Computed values

crystal & space group & method & result \\
\hline
VGa4 intermetallic & #229 & r2SCAN meta-GGA & density 5.77 g/cm³; cohesive energy 3.30 eV/atom; states at Fermi level 0.34 per eV per atom \\
KBiO3 (potassium bismuth oxide) & #148 & r2SCAN meta-GGA & density 5.75 g/cm³; energy above competing phases -56 meV/atom; cohesive energy 3.62 eV/atom \\